Simulation summary

formula	symmetry	system	functional	remark	result
scandium indium aluminum oxide (ScIn$_2$AlO$_6$)	R3	under uniaxial strain of +2% in the [0001] direction	DFT-PBEsol	-	energy relative to the unstrained cell 2.538 meV/atom; uniaxial stress, positive in tension 3.982 GPa
tantalum niobium molybdenum sulfide (TaNbMo$_2$S$_8$)	Imm2	under biaxial strain of -1% in the (010) plane	PBE+D3(BJ)	-	energy relative to the unstrained cell 3.334 meV/atom; mean in-plane stress, positive in tension -2.736 GPa
Cu12Sn3Sb	Pmm2	-1.5% biaxial strain in the (001) plane	DFT-r2SCAN	doubtful	energy relative to the unstrained cell 3.393 meV/atom
tantalum niobium oxide (TaNbO$_5$)	Pm	(001)-plane biaxial strain: +1.6%, cell clamped out of plane	PET-OMAD-S (machine-learned potential)	-	energy relative to the unstrained cell 11.24 meV/atom; mean in-plane stress, positive in tension 7.875 GPa